| Crystal | Case | Functional | Remark | Result |
|---|---|---|---|---|
| gas-phase reaction SiH3Br → SiH3 + Br | - | r²SCAN+rVV10//PBE0-D3(BJ) | not checked against measurements | reaction enthalpy at 298 K 375.8 kJ/mol |
| the aqueous cleavage of the Ge-H bond of Ge(GeH3)2(OH)-H (a cluster model of germanium) by F⁻ | 3 further explicit waters, etchant at 1 mol/L, direct path with no adduct | ωB97M-V/SMD//B3LYP-D4 | this method missed its lab check | Gibbs free energy of the reactant complex relative to the separated reactants at 25 °C 26.4 kJ/mol; ΔG(separated reactants → intermediate) at 25 °C, with the bond cleaved and a new substituent on the central atom 140.5 kJ/mol; Gibbs energy ΔG of transition state 2 (transfer of hydrogen) relative to the infinitely separated reactants at 25 °C 141.2 kJ/mol; relative free energy of the product complex (PC) at 25 °C, with the sum of the isolated reactants set to zero 38.2 kJ/mol |